DFT results

Q: What does scalar-relativistic CCSD(T) give for an isolated neutral H–Pb atom pair (lowest electronic state found, head-on collision, by centre-of-mass energy) (remark: not checked against measurements; lacks spin-orbit coupling, which matters here)?
A: The internuclear separation at closest approach for E = 1 eV is 1.277 angstrom, the internuclear separation at closest approach for E = 3 eV is 1.190 angstrom, the internuclear separation at closest approach for E = 10 eV is 1.017 angstrom, the internuclear separation at closest approach for E = 30 eV is 0.804 angstrom and the internuclear separation at closest approach for E = 100 eV is 0.567 angstrom.

Task: estimate the r2SCAN+rVV10 result for layered hexagonal (held flat) AlN with Ca on 4.17% of the cation sites and Hf on 4.17% of the cation sites (stress-free, one quasi-random Al44Ca2Hf2N48 cell) (remark: not checked against measurements).
Answer: lattice parameter a 3.338 angstrom and cell parameter c 4.202 angstrom

Task: estimate the ωB97M-V//ωB97X-D3(BJ) result for the gas-phase reaction MoH2Cp2 + SiF(OSiH3)3 → MoHCp2F + SiH(OSiH3)3 (second reactant: a molecular model of a fluoride; surface modeled: silica).
Answer: Eckart tunneling correction factor for the highest transition state at 100 °C 1, Eckart tunneling correction factor for the highest transition state at 200 °C 1, Eckart tunneling correction factor for the highest transition state at 300 °C 1 and Eckart tunneling correction factor for the highest transition state at 400 °C 1

Task: estimate the scalar-relativistic r2SCAN result for an isolated neutral V–Lu atom pair (lowest electronic state found, the interaction energy over the bare nuclei's repulsion) (remark: not checked against measurements; r2SCAN's free V atom has a configuration that isn't the lowest in CCSD(T)).
Answer: V(r)/[Z₁Z₂e²/(4πε₀r)] at a separation of 1 Å 0.00519, V(r)/[Z₁Z₂e²/(4πε₀r)] at a separation of 1.1 Å 0.00350, V(r)/[Z₁Z₂e²/(4πε₀r)] at a separation of 1.2 Å 0.00236, V(r)/[Z₁Z₂e²/(4πε₀r)] at a separation of 1.3 Å 0.00156, V(r)/[Z₁Z₂e²/(4πε₀r)] at a separation of 1.4 Å 0.000997 and V(r)/[Z₁Z₂e²/(4πε₀r)] at a separation of 1.5 Å 0.000616

Task: estimate the scalar-relativistic r2SCAN result for an isolated neutral Ne–K atom pair (lowest electronic state found, spin-unrestricted).
Answer: number of excess majority-spin electrons at a distance of 2.8 Å 1 and number of excess majority-spin electrons at a distance of 3 Å 1

Task: estimate the r2SCAN result for an O atom (bonded to 3 Ga; 3.38 Å from the defect) at an O vacancy (charge +2; the missing O was bonded to 1 In and 2 Ga; nearest metals Ga at 2.0 Å, In at 2.4 Å, Ga at 2.5 Å, Ga at 3.4 Å and Ga at 3.7 Å) in amorphous In-Ga oxide (In:Ga = 1:5) (remark: such values missed their lab check; a learned potential made the glass; the structure isn't a minimum in HSE06; includes a lasting rearrangement of the glass).
Answer: ¹⁷O quadrupolar coupling constant C_Q 5.79 MHz and asymmetry ηQ of the quadrupole coupling tensor 0.15

Task: estimate the ωB97M-V/SMD//B3LYP-D4 with 12 explicit outer waters result for the protolytic equilibrium [Co(SO₄)(H₂O)₅] ⇌ [Co(SO₄)(OH)(H₂O)₄]⁻ + H⁺ in aqueous medium (ligand, in any protonation state: sulfate) (remark: this method missed its lab check; the method's mean absolute error on like measurements is 1.6 log units).
Answer: acidity constant pK_a at 25 °C 9.5 and standard molar Gibbs energy of reaction at 25 °C 54.2 kJ/mol

Q: What does r2SCAN + defect scattering theory give for a vacancy on the nickel sublattice (V_Ni) in Ni₅Al₃ intermetallic (Cmmm) (the 2a Ni site, with the a axis shorter than b) (remark: not checked against measurements)?
A: The orientationally averaged specific residual resistivity (dilute limit) is 13.6 μΩ cm per at.%, the Δρ0,a/c in the dilute limit is 12.2 μΩ cm per at.%, the b-axis residual resistivity per atomic percent in the dilute limit is 15.1 μΩ cm per at.% and the residual resistivity increase per at.% of defects along [001], dilute limit is 13.6 μΩ cm per at.%.

Q: What does HSE06 give for Co on Hf's site in monoclinic HfO2 (P21/c) (charge -1, spin 2, about C1 symmetry, nucleus: O with 3 Hf at 2.12 to 2.21 Å and 1 Co at 2.26 Å, 2.26 Å from the atom with the most spin)?
A: The smallest-magnitude principal value of the ¹⁷O hyperfine tensor is -5.50 MHz, the intermediate-magnitude principal value of the ¹⁷O hyperfine tensor is -5.92 MHz, the largest-magnitude principal value of the ¹⁷O hyperfine tensor is -14.0 MHz and the A_iso^core(¹⁷O) is 1.86 MHz.

Q: What does HSE06 (relaxed in HSE06) give for O-site Cl in amorphous In-Ga mixed oxide ([In]:[Ga] = 3:1) (at an O site originally bonded to Ga at 1.89 Å, Ga at 1.98 Å, In at 2.15 Å, In at 2.45 Å) (remark: a learned potential made the glass; not checked against measurements; one site in one model)?
A: The O vacancy filling energy relative to ½Cl₂ (q = 0 empty, q = +1 filled, EF at the CBM, negative if exothermic) is -1.83 eV and the O vacancy filling energy relative to ½Cl₂ (q = +2 empty, q = +1 filled, EF at the CBM, negative if exothermic) is -0.24 eV.

Q: What does r2SCAN+rVV10 give for monoclinic P21/c Hf₀.₅Zr₀.₅O₂ with 6.25% cation-site Al doping and 1.56% of O sites vacant for charge compensation (stress-free, one quasi-random Hf15Zr15Al2O63 cell) (remark: not checked against measurements)?
A: The shortest axis of the pseudocubic unit cell is 5.112 angstrom, the intermediate pseudocubic lattice constant is 5.158 angstrom and the largest of the three pseudocubic cell lengths is 5.288 angstrom.

Q: What does RPBE give for N at the Σ5 (001) twist grain boundary in bcc Mo (one solute atom per 0.99 nm²) (remark: only its sign in r2SCAN was checked against measurements)?
A: The solute-induced change in the work of separation per solute atom in the Rice-Wang model, solute staying where cleavage leaves it (negative = embrittling) is -0.20 eV.

Q: What does r2SCAN-D4//ωB97X-D3(BJ) give for the pre-reactive complex for gas-phase ligand exchange between RhCl(CO)₂ and Al(C₂H₅)₃ to form Rh(C₂H₅)(CO)₂ and Al(C₂H₅)₂Cl (singlet) (remark: not checked against measurements)?
A: The H_rel (298 K, separated reactants as zero) is -147.2 kJ/mol.

Task: estimate the HSE06 result for V_O with added F near the a-Al₂O₃/a-InGaZnO₄ interface (2.0 Å into the amorphous Al2O3 from interface 2) (remark: one site in one model; shallow levels aren't counted).
Answer: stable charge q between the valence and conduction band edges of a-InGaZnO₄ 1 e

Task: estimate the B2GP-PLYP-D3(BJ)//ωB97X-D3(BJ) result for the gas-phase dissociative ionization e⁻ + BCl2(dmae) → BCl2⁺ + dmae + 2 e⁻ (dmae: 2-dimethylaminoethoxo) (remark: not checked against measurements).
Answer: thermochemical onset at 0 K 13.71 eV

Task: estimate the HSE06 on r2SCAN geometries result for a Ga atom (bonded to 4 O; 3.14 Å from the defect) at an O vacancy holding one H (charge -1; as H on metal; the missing O was bonded to 2 Ga and 1 Zn; nearest metals Ga at 1.3 Å, Ga at 2.0 Å, Zn at 2.1 Å, Ga at 3.1 Å and Ga at 3.3 Å) in amorphous Ga-Zn oxide (Ga:Zn = 2:1) (remark: such values missed their lab check; a learned potential made the glass; metals trap two of the electrons, and in HSE06 such forms are almost never as stable as charge +1).
Answer: C_Q (e²qQ/h) of ⁷¹Ga -8.6 MHz

Task: estimate the ωB97M-V//ωB97X-D3(BJ) result for the formation of the BeF⁺/F⁻ ion pair in electron collisions with free BeF₂ molecules (remark: not checked against measurements).
Answer: thermochemical onset at 0 K 12.78 eV

Q: What does PBEsol give for YRhB4 (Pbam) (r2SCAN structure, axes c < a < b)?
A: The ⟨vF⟩ is 3.98 ×10⁵ m/s.

Q: What does r2SCAN on r2SCAN+rVV10 geometries give for a surface N atom (bonded to 2 H and Si, and to Zn of the adsorbate; donating an H bond to N; level with the adsorbate-free surface's top heavy atom) beside the adsorbed product of the step N-H* + ZnEt2 → N-ZnEt* + C2H6 on NH₂/NH-terminated β-Si₃N₄(0001) with 6.0 NH₂ nm⁻² and 6.0 NH nm⁻² (coverage 0.67 per nm²) (remark: the product may have lower forms)?
A: The ground-state Bader charge of N is -1.61 e and the Q_Bader of N (final state, incl. core-hole charge) is -1.42 e.

Task: estimate the TASK on r2SCAN geometries result for Ge (Fd-3m) with Si on 1.56% of the Ge sites (6.8×10²⁰ cm⁻³) (periodic array of neutral dopants, at the undoped r2SCAN lattice, no spin-orbit coupling, conduction band edge taken at L) (remark: not checked against measurements).
Answer: doped-to-undoped conduction band velocity ratio at the filling level for one electron per dopant, corrected for supercell band folding 0.99, unfolded conduction-band spectral weight at the Fermi level expected for one electron per dopant 99 %, Si character of the conduction band at the Fermi level corresponding to one electron per dopant 1.1 % and replaced-atom character of the undoped conduction band at the energy corresponding to a filling of one electron per dopant 1.6 %

Q: What does ωB97M-V//r2SCAN+rVV10 give for the reaction Hf* + 4 F* + 2 SiBr4(g) → Hf vacancy + HfF2Br2(g) + 2 SiFBr3(g) at a top Hf atom (originally bonded to 6 F) on glassy HfF₄ (1.39 nm² cell) (remark: r2SCAN+rVV10 missed its lab check on which materials etch; one site of one small amorphous model)?
A: The energy of the overall reaction per atom removed is 2.35 eV.

Q: What does RPBE//rev-vdW-DF2 give for O₂* → 2 O* on EtCp-precovered Ru(0001) (1.9 EtCp/nm²) (1.59 nm² cell) (remark: no saddle, as the path falls straight to the products)?
A: The proposed-path peak energy vs. separately adsorbed products is 3.01 eV.

Q: What does RPBE give for Cu substituting for Al at the coincidence interface of Al3Sc(111) with N-terminated TiN(111) (one solute atom per 0.87 nm², matched at 1:4 surface cells, rotated by 0°, TiN strained by -3.4% and -3.4%) (remark: the same calculation in r2SCAN missed its lab check; an idealized interface, with no sites tried inside the TiN; the conductor would break within itself first)?
A: The Rice-Wang change in work of separation per solute atom, solute on the Al₃Sc fracture surface (negative if embrittling) is 0.39 eV.

Task: estimate the optB88-vdW//rev-vdW-DF2 result for Al(CH₃CH(CH₂)CH₃)3I* + TaI₄* → Al(CH₃CH(CH₂)CH₃)2I* + Ta(CH₃CH(CH₂)CH₃)I4* on the Al-terminated Al₃Ta(110) surface (remark: the same calculation in rev-vdW-DF2 missed its lab check; a lower path, on which other bonds change too, may exist; further bonds break past the saddle).
Answer: activation energy Ea (reference: reactants adsorbed separately) 2.28 eV